First-principles data

At the DFT-PBEsol level, NiFeB2 (Pmc21, No. 26) (+1.6% [010] uniaxial strain) shows an E_strained − E_unstrained of 2.313 meV/atom and a uniaxial stress (tension positive) of 5.939 GPa. According to DFT-PBEsol, a sheet of NiPS3 (remark: not the ground state) has an E_vac − E_F of 5.17 eV. At the DFT (r2SCAN) level, Pb2HfTiO6 (I4mm) (-2% biaxial strain in the (100) plane) shows a unit cell dimension c of 8.069 Å, a crystallographic density D_x of 9.460 g/cm³, a mean nearest-neighbor separation of 2.067 Å, a minimum distance from Hf to its nearest neighbors of 1.961 Å, a maximum first-shell bond length around hafnium of 2.183 Å and an ε_zz (z normal to the (100) plane) of 1.455 %. According to DFT (r2SCAN), Ti2N2O (Cmc21) (remark: doubtful) has a hole effective mass (harmonic mean over directions) of 1.885 m_0. According to optB88-vdW, AgYO2 (P63/mmc, No. 194) (+2.4% equibiaxial strain in (0001)) has an E_strained − E_unstrained of 10.46 meV/atom and an average in-plane stress (σ_xx + σ_yy)/2 (tensile > 0) of 4.045 GPa. At the PET-OMAD-S (machine-learned potential) level, Sn4C3Ge (Amm2, No. 38) shows a Hill-averaged shear modulus G_H of 51.57 GPa, an E_VRH of 131.4 GPa, a Poisson's ratio (Voigt–Reuss–Hill average) of 0.274, an empirically estimated Vickers hardness of 7.787 GPa, a longitudinal sound speed in the polycrystalline material of 5.061 km/s and a transverse wave speed c_T in a polycrystalline solid of 2.823 km/s. According to DFT-PBE, NiMnFe2 (P2/m, No. 10) (keeping the Fe2PtNi lattice) has a magnetization M of 2.32 Bohr magnetons per atom. According to DFT (r2SCAN), MoHf3C4 (Pm-3m, No. 221) has an electronic DOS in a window of about ±0.2 eV centered on the Fermi energy of 0.328 states/eV per atom, a Hill-averaged shear modulus G_H of 197.7 GPa, an E_VRH of 478.1 GPa, an elastic tensor component C11 of 556.8 GPa, an elastic tensor component C12 of 133.0 GPa and an elastic tensor component C44 of 188.7 GPa. At the DFT-PBE level, ordered Ge0.5Si2.5N4 (Pm, No. 6) (remark: doubtful) shows a formation energy of -0.91 eV/atom. At the DFT (LDA) level, TiNi5 (F-43m) (remark: without LO-TO splitting) shows a highest phonon wavenumber at q = 0 (without LO–TO splitting) of 480 cm⁻¹. According to WC, Ti2ZrNbSi4 (Pmmm, No. 47) has a computed band-gap energy of 0.00 eV. At the vdW-DF-cx level, barium sulfide (P63/mmc, No. 194) (initialized in the wurtzite phase) shows a formation energy of -2.23 eV/atom. Experiment gives BaS (Fm-3m) a formation enthalpy of -111.2 kcal/mol (291 K). At the DFT-PBE level, wurtzite ZnO (P63mc) (+1% uniaxial strain along [0001]) shows a wavenumber of the lowest-lying optical phonon at the Brillouin zone centre (negative if imaginary) of 92.66 cm⁻¹. At the BLYP level, Rh6ScC2S2 (Pm, No. 6) shows an electronic DOS in a window of about ±0.4 eV centered on the Fermi energy of 0.646 states/eV per atom. At the DFT-PBE level, Nb2TaK3O9 (Cm, No. 8) (-2% equibiaxial strain in (100)) (remark: doubtful) shows a hole effective mass (harmonic mean over directions) of 1.516 m_0. According to optB88-vdW, Hf2Ni3Si4 (Cmce) (+3% biaxial strain in the (001) plane) has a mean atomic volume of 14.2 Å³/atom. According to DFT-PBEsol, ordered Hf0.5Zr0.5O2 (Pmmn, No. 59) (-1% equibiaxial strain in (001)) has an electron band mass of 0.92 m_0. At the PBE+D3(BJ) level, 3R-niobium disulfide shows an elastic tensor component C13 of 10.51 GPa, an elastic tensor component C33 of 63.11 GPa, an elastic tensor component C44 of 12.63 GPa and a Poisson's ratio (Voigt–Reuss–Hill average) of 0.265. According to DFT-PBEsol, CoPt2RuSi4 (Pm) (at 1.5 GPa) has a mean atomic volume of 13.5 Å³/atom. According to GW (G0W0 from PBE), 3C-silicon carbide has a computed band-gap energy of 2.22 eV. As measured, it has a band gap of 2.2 eV (3C, 298 K). At the DFT-PBE level, CuPt-ordered GaAs0.5Sb0.5 (R3m, No. 160) (remark: doubtful) shows an electronic DOS in a window of about ±0.2 eV centered on the Fermi energy of 0.028 states/eV per atom. At the DFT (r2SCAN) level, Ag2ZnSiH8 (P3m1) shows an electronic DOS in a window of about ±0.4 eV centered on the Fermi energy of 0.131 states/eV per atom. At the rev-vdW-DF2 level, Pb2SiC (Pmm2, No. 25) (-2.4% [001] uniaxial strain) (remark: doubtful) shows an E_strained − E_unstrained of 1.181 meV/atom. According to optB88-vdW, GaSc5N6 (P2/m, No. 10) has a hole effective mass (harmonic mean over directions) of 0.385 m_0. According to DFT-PBEsol, GaInTe3 (P63/mmc, No. 194) has a formation energy of -0.07 eV/atom. According to DFT (LDA), Co2RuSi6 (I4/mmm, No. 139) (remark: doubtful: it includes the strain energy of another functional's geometry) has a formation energy of -0.50 eV/atom. According to DFT-PBEsol, MnFe2Co3 (Cmmm) (remark: doubtful) has an electronic DOS in a window of about ±0.2 eV centered on the Fermi energy of 0.375 states/eV per atom and a spin polarization near the Fermi level of 8.59 %. According to DFT-PBE, CoCs3Ge4 (Pmmn, No. 59) has a cell length a of 7.552 Å, a b of 13.93 Å and a unit cell dimension c of 5.529 Å. At the r²SCAN+rVV10 level, WCrSiN (Pmm2) (on the lattice of WMoSiN) shows a magnetization M of 0.46 Bohr magnetons per atom. According to vdW-DF, bcc cesium has an elastic tensor component C44 of 4.66 GPa and a Poisson's ratio (Voigt–Reuss–Hill average) of 0.351. When Cs (Im-3m) is measured, the C44 is 1.48 GPa (bcc, single crystal, 78 K) and the Poisson's ratio is 0.295. According to DFT-PBEsol, GeSiN2O (Cm, No. 8) has a mean atomic volume of 12.8 Å³/atom. At the DFT-PBE level, VCrO3 (R3c, No. 161) (sheared by +4.5% between the [1-100] and [11-20] axes) shows a computed band-gap energy of 0.00 eV.